Ba₃Pt₄Zn₇ (C2/m) was studied in r²SCAN, where its reflectance (450 nm) equals 46 %, its reflectance (550 nm) equals 55 %, its reflectance (633 nm) equals 54 % and its reflectance (650 nm) equals 54 %.
Sc₆PdAs₂Se₃ (C2/m) was studied in r²SCAN, where its reflectance (450 nm) equals 33 %, its reflectance (550 nm) equals 31 %, its reflectance (633 nm) equals 27 % and its reflectance (650 nm) equals 27 %.
Within r²SCAN, Zr₄CuAl (I422) is found to have a reflectance (450 nm) of 58 %, a reflectance (550 nm) of 61 %, a reflectance (633 nm) of 60 % and a reflectance (650 nm) of 61 %.
Ba₂Pd₆InB (R3̄m) was studied in r²SCAN, where its reflectance (450 nm) equals 49 %, its reflectance (550 nm) equals 54 %, its reflectance (633 nm) equals 53 % and its reflectance (650 nm) equals 51 %.
PrCu₄Al₈ (I4/mmm) was studied in r²SCAN, where its reflectance (450 nm) equals 66 %, its reflectance (550 nm) equals 63 %, its reflectance (633 nm) equals 63 % and its reflectance (650 nm) equals 63 %.
Sr₃IrIn₃Ge₂ (P6̄2m) was studied in r²SCAN, where its reflectance (450 nm) equals 44 %, its reflectance (550 nm) equals 55 %, its reflectance (633 nm) equals 54 % and its reflectance (650 nm) equals 53 %.
Ag₃Zn₁₂Al (P4/mmm) was studied in r²SCAN, where its reflectance (450 nm) equals 78 %, its reflectance (550 nm) equals 85 %, its reflectance (633 nm) equals 88 % and its reflectance (650 nm) equals 88 %.
Sr₃La₃Au₄ (Amm2) was studied in r²SCAN, where its reflectance (450 nm) equals 53 %, its reflectance (550 nm) equals 65 %, its reflectance (633 nm) equals 64 % and its reflectance (650 nm) equals 64 %.
Within r²SCAN, MnNiAl₂ (P4/mmm) is found to have a reflectance (450 nm) of 49 %, a reflectance (550 nm) of 45 %, a reflectance (633 nm) of 41 % and a reflectance (650 nm) of 41 %.
Y₂TaRh₄Ge₃ (P4̄m2) was studied in r²SCAN, where its reflectance (450 nm) equals 45 %, its reflectance (550 nm) equals 45 %, its reflectance (633 nm) equals 49 % and its reflectance (650 nm) equals 49 %.
Within r²SCAN, calcium dodecaboride (Fm3̄m) is found to have a reflectance (450 nm) of 35 %, a reflectance (550 nm) of 35 %, a reflectance (633 nm) of 38 % and a reflectance (650 nm) of 39 %.
CuIn₃As₂Se₂ (P4̄m2) was studied in r²SCAN+rVV10, where its reflectance (450 nm) equals 32 %, its reflectance (550 nm) equals 33 %, its reflectance (633 nm) equals 31 % and its reflectance (650 nm) equals 31 %.
Mg₃Zn₂Ga (Cmmm) was studied in r²SCAN, where its reflectance (450 nm) equals 74 %, its reflectance (550 nm) equals 75 %, its reflectance (633 nm) equals 87 % and its reflectance (650 nm) equals 89 %.
Within r²SCAN, CaMg4Rh (Pmma) is found to have a reflectance (450 nm) of 60 %, a reflectance (550 nm) of 57 %, a reflectance (633 nm) of 66 % and a reflectance (650 nm) of 69 %.
Y2Mg2Fe (I4/mmm) was studied in r²SCAN, where its reflectance (450 nm) equals 55 %, its reflectance (550 nm) equals 59 %, its reflectance (633 nm) equals 58 % and its reflectance (650 nm) equals 59 %.
La₄CO₂S (P2/m) was studied in r²SCAN, where its reflectance (450 nm) equals 17 %, its reflectance (550 nm) equals 18 %, its reflectance (633 nm) equals 30 % and its reflectance (650 nm) equals 31 %.